Computed values

## monoclinic HfO2 (space group P2_1/c, No. 14), defect pair of substitutional niobium on the hafnium site and substitutional silicon on the hafnium site, net magnetization 0 μB (q = +1), 1 μB (q = 0)
HISS results
remark: such barriers missed their lab check, and real ones can be far lower
E_b,n (classical, CC diagram, q = +1 before capture): 0.31 eV
nonradiative electron capture barrier in the Marcus approximation, charge state +1 before capture: 0.30 eV

## perovskite BaZrO3 with 1 Ca for Zr and 1 O vacancy in 8 formula units, lowest arrangement found, stress-free, space group Pm, pseudocubic axes a ≤ b ≤ c, single domain at 0 K and fixed strain
DFT (LDA) results
remark: the same calculation in r2SCAN+rVV10 missed its lab check; the cell is polar, so this may be a frozen ferroelectric's response
mean static dielectric constant ε_0: 39.0
static relative permittivity along the a axis: 42.6
static relative permittivity along the b axis: 37.9
c-axis static κ: 36.6

## CH3CHI(ads) on CH2CHCH2-precovered Rh(111) with a CH2CHCH2 areal density of 3.0 × 10^14 cm⁻², simulation cell of 1.01 nm² in the surface plane
optB88-vdW//rev-vdW-DF2 results
remark: the same calculation in rev-vdW-DF2 missed its lab check on clean surfaces; the layer rearranges into a higher form than its reference, and a lower one may exist; an adsorbed state may be short-lived
formation energy referenced to gas-phase CH4, HI and H2: 1.11 eV

## H3PO4-mediated Si–Ge bond hydrolysis in Si(GeH3)2(OH)–GeH3 (SiGe cluster model) in water, adduct-free direct pathway, 1 M etchant, 3 added explicit waters
LC-ωPBE-D3(BJ)/SMD//B3LYP-D4 results
remark: this method missed its lab check; the change with temperature is unreliable; ωB97M-V's barriers for Ge and SiGe are far above those from measured etch rates
log10(k_Eyring/s⁻¹) per bond at 80 °C with 1 mol/L etchant: -5.4
log10(k_Eyring/s⁻¹) per bond at 160 °C with 1 mol/L etchant: -4.1

## Y/Ta-codoped HfO2 in the antipolar Pbca phase, 6.25 cation% Y and 6.25 cation% Ta, Hf28Y2Ta2O64 SQS supercell, one configuration, matched to the polar phase's (001) plane at +2% biaxial strain, own lowest-energy orientation
HSE06 on r2SCAN+rVV10 geometries results
remark: not checked against measurements
film energy relative to the polar orthorhombic phase (Pca2_1) film: -12.0 meV per formula unit

## alpha-quartz SiO2 (space group P3221), Ga on Si's site next to interstitial K, charge +1, spin 1/2, about C1 symmetry, nucleus: Ga with 4 O at 1.75 to 1.93 Å, part of the defect, 1.93 Å from the atom with the most spin
PBEsol on HSE06 geometries results
remark: HSE06, which gave the structure, may spread the hole too far; the isotropic part lacks core polarization
gallium-69 contact hyperfine constant: -60.0 MHz
Ga-69 dipolar hyperfine constant A_dip (A∥ = A_iso + 2A_dip): -0.78 MHz

## La-doped polar orthorhombic Hf0.25Zr0.75O2 (Pca2₁) with La on 6.25% of cation sites and charge-compensating vacancies on 1.56% of O sites, fully relaxed, one Zr23Hf7La2O63 SQS, lowest unconstrained polarization switching pathway found for 32 f.u.
HSE06 on r2SCAN+rVV10 geometries results
computed bandgap (at the transition state): 5.27 eV

## monoclinic ZrO2, defect pair of substitutional calcium on the zirconium site and a missing oxygen atom, charge +1, spin 1/2, on the O site with 3 Zr at a mean 2.09 Å, about C1 symmetry, nucleus: O with 4 Zr at 2.15 to 2.27 Å, 2.73 Å from the atom with the most spin
hybrid DFT (HSE06) results
remark: this charge is never the stable one
smallest-magnitude principal value of the ¹⁷O hyperfine tensor: -0.50 MHz
intermediate-magnitude principal value of the ¹⁷O hyperfine tensor: -0.59 MHz
largest-magnitude principal value of the ¹⁷O hyperfine tensor: -11.9 MHz
core-polarisation term of the isotropic ¹⁷O HFCC: 2.88 MHz

## 2H-WSe2 (space group P6_3/mmc, No. 194), defect pair of substitutional rhenium on the tungsten site and a missing selenium atom, 2H polytype, at the measured lattice, charge -1, atom: Re with 5 Se at 2.47 to 2.50 Å, part of the defect
PBEsol ΔSCF on r2SCAN geometries results
remark: such values missed their lab check, which had only other elements; the frozen core may make Re's shifts too large
ΔE_B(Re 4f) relative to Re_W (q = +1): -1.60 eV

## adduct Pt(acac)2·HN(CH3)2 preceding the gas-phase protolysis to Pt(N(CH3)2)(acac) + Hacac, singlet; Hacac: acetylacetone (enol), acac: acetylacetonate
ωB97X-D3(BJ) results
length of the Pt–O bond that is cleaved in the reaction: 2.00 angstrom
Pt-O Mayer bond order (bond broken by the reaction): 0.57
length of the H–N bond that is cleaved in the reaction: 1.04 angstrom
H-N Mayer bond order (bond broken by the reaction): 0.89
separation of the platinum and nitrogen atoms between which the reaction forms a bond: 2.03 angstrom
bond order (Mayer) of the Pt–N bond formed on going from reactants to products: 0.69

## dissociation of surface-bound SiI3N(C(CH3)(NCH3))(CH3) into surface-bound SiI2N(C(CH3)(NCH3))(CH3) and I on Sc/Si-terminated ScSi(010) (axes c < a < b)
harmonic transition-state theory on r2SCAN+rVV10//rev-vdW-DF2 results
remark: the same calculation in rev-vdW-DF2 missed its lab check on barriers; it probably has a faster way to split; no saddle, as the path falls straight to the products; a reactant or product has no intact minimum; further bonds break past the saddle
log10 of the reverse rate constant in s⁻¹ at 300 °C, per site at unit coverages: -12.2

## isolated Al(ads) at step B (triangular microfacet) of Ir(111)
transition-state theory on r2SCAN+rVV10 results
remark: this method missed its lab check on barriers; the program warned about an electronic state
intralayer hop rate per path on the terrace, 25 °C: 5.4e+07 s⁻¹
intralayer hop rate per path on the terrace, 100 °C: 5.3e+08 s⁻¹
intralayer hop rate per path on the terrace, 250 °C: 7.2e+09 s⁻¹
intralayer hop rate per path on the terrace, 400 °C: 3.1e+10 s⁻¹

## ZrHfO4 (space group Pc, No. 7), defect pair of substitutional gallium on the hafnium site and a hydrogen interstitial, polar orthorhombic phase, Hf and Zr in alternate (001) planes, charge +1, spin 1/2, about C1 symmetry, nucleus: Ga with 5 O at 1.92 to 2.01 Å and 1 H at 2.15 Å, part of the defect, 2.5 Å from the atom with the most spin
PBEsol on HSE06 geometries results
remark: a lower, rearranged state exists
⁶⁹Ga nuclear quadrupole coupling eQV_zz/h: 16.1 MHz
integrated spin magnetization in the atom's Voronoi volume: 0.001 electrons

## Y segregant at the Σ3 (111)[1-10] STGB in bcc Mo, solute coverage of one atom per 0.69 nm²
RPBE results
remark: only its sign in r2SCAN was checked against measurements
ΔW_sep per solute atom (Rice-Wang), solute at the most stable site of either fracture surface, negative for embrittlement: -1.97 eV

## hexagonal La2O3 (space group P-3m1), Co on La's site, charge -2, spin 1, about C1 symmetry
DD-PBE0 on HSE06 geometries results
integrated spin density summed over all Co sites: 1.99 electrons
integrated spin density summed over all La sites: -0.04 electrons
integrated spin density summed over all O sites: 0.05 electrons

## wurtzite AlN (space group P63mc), interstitial O, net spin 1 μB at charge -1 and 0 μB at charge -2, in a metastable form at charge -1
DD-r2SCAN results
remark: one charge is never the lowest (negative U)
charge-state transition level (2-/-) referenced to the VBM: 2.89 eV
charge-state transition level (2-/-) under the CBM: 3.75 eV

## luzonite Ga3AlAs4 (space group P-43m), interstitial Mo, an ordered alloy
r2SCAN with HSE06 band edges results
remark: a lower state may be missing; less sure for a partly filled d or f shell
charge-state transition level (+/2+) referenced to the VBM: 0.36 eV
charge-state transition level (+/2+) under the CBM: 1.31 eV
charge-state transition level (0/+) referenced to the VBM: 0.82 eV
charge-state transition level (0/+) under the CBM: 0.85 eV

## Al(hfac)Cl2 adsorbed on Al/Cu-terminated θ-CuAl2(101), hfac: hexafluoroacetylacetonate
detailed balance with unit sticking on optB88-vdW//rev-vdW-DF2 results
remark: the same calculation in rev-vdW-DF2 missed its lab check on binding energies; the surface itself rearranges
log10 of the thermal desorption rate constant k_des in s⁻¹ at 200 °C: -1.5
log10 of the thermal desorption rate constant k_des in s⁻¹ at 300 °C: 2.0
log10 of the thermal desorption rate constant k_des in s⁻¹ at 400 °C: 4.4

## Cu (space group Fm-3m, No. 225), interstitial N paired with Ni substituting for Cu, 108-site supercell, pair separation 3.14 Å, 3 common host neighbors, N coordinated by 6 Cu
PBEsol on rescaled r2SCAN geometries results
remark: not checked against measurements
binding energy E_b (positive values indicate an attractive interaction): -0.064 eV

## Si2H6* → SiH3SiH2* + H* step on Si-terminated TaSi2(10-12) at a CH3 precoverage of 7.9 nm⁻², simulation cell of 1.53 nm² in the surface plane
r2SCAN+rVV10//rev-vdW-DF2 results
remark: the same calculation in rev-vdW-DF2 missed its lab check on clean surfaces' barriers; the surface itself rearranges; an adsorbed state may be short-lived; it may split as it lands; the layer has a lower arrangement that the search missed; the layer rearranges into a higher form than its reference, and a lower one may exist; the barrier may be too low, as DFT didn't follow the whole path
reaction barrier measured from the adsorbed reactant: 0.12 eV

## amorphous InGaZnO_x (In/Ga/Zn molar ratio 3/1/1), O atom (bonded to 2 In and 2 Ga at 1.85 to 2.45 Å), quenched structure 5, no defects
DFT (r2SCAN) results
remark: such values missed their lab check; a learned potential made the glass; the sign means little, as η is near 1
¹⁷O quadrupole coupling constant (C_Q): -2.92 MHz
EFG asymmetry parameter η: 0.96

## hexagonal GaN, defect pair of substitutional beryllium on the gallium site and substitutional phosphorus on the nitrogen site, charge 0, spin 1/2, about Cs symmetry, nucleus: Ga with 3 N at 1.92 to 1.94 Å and 1 P at 2.24 Å, 2.24 Å from the atom with the most spin, mean of 2 alike
r2SCAN on HSE06 geometries results
remark: the isotropic part lacks core polarization; in a test radical the isotropic part was over 25% off the all-electron value
gallium-69 contact hyperfine constant: -44.4 MHz
Ga-69 dipolar hyperfine constant A_dip (A∥ = A_iso + 2A_dip): 3.63 MHz

## scission of surface-bound RuO(CH2CHCHCH2) into surface-bound RuO and CH2CHCHCH2 on Ru(10-15)
harmonic transition-state theory on rev-vdW-DF2 results
remark: this method missed its lab check on barriers; a bond is so stretched that an adsorbate may be little more than its pieces
log10 of the forward rate constant in s⁻¹ at 200 °C: 9.9
log10 of the forward rate constant in s⁻¹ at 300 °C: 10.4

## ZnGaInO4 (space group P2/m, No. 10), substitutional rhodium on the gallium site, Ga and Zn ordered in rows, charge 0, spin 1, about Cs symmetry, nucleus: Ga with 5 O at 1.90 to 2.08 Å, 3.07 Å from the atom with the most spin
r2SCAN on HSE06 geometries results
⁶⁹Ga nuclear quadrupole coupling eQV_zz/h: 9.26 MHz
integrated spin magnetization in the atom's Voronoi volume: -0.002 electrons